Computed values

In experiments on ZnWO4 (sanmartinite, P2/c), the formation enthalpy is -294.6 kcal/mol, or -2.129 eV/atom (298 K). According to HSE06, zinc tungstate (ZnWO4) in #1 has a formation energy per atom of -1.9 eV atom⁻¹.

At the HSE06 level, Sc3SnO in #221 shows a formation energy per atom of -1.5 eV atom⁻¹.

At the r2SCAN+rVV10 level, Mo3Pt4Co in Cmm2 shows a formation energy per atom of -0.1 eV atom⁻¹.

According to HSE06, Zr2Pb in #140 (remark: doubtful: it includes the strain energy of another functional's geometry) has a formation energy per atom of -0.3 eV atom⁻¹.

Experimentally, CdSiAs2 (I-42d) has a formation enthalpy of -74.5 kJ/mol. At the MACE-MPA-0 (machine-learned potential) level, CdSiAs2 in Ama2 shows a formation energy per atom of 0.0 eV atom⁻¹.

At the PET-OMAD-S (machine-learned potential) level, SrP in P63/mmc (started as NiAs type) shows a formation energy per atom of -0.6 eV atom⁻¹.

According to r2SCAN+D3(BJ), InPTe in C2/m has a formation energy per atom of -0.1 eV atom⁻¹.

According to PBEsol, LaCeNi2Bi2 in P-4m2 has a formation energy per atom of -0.6 eV atom⁻¹.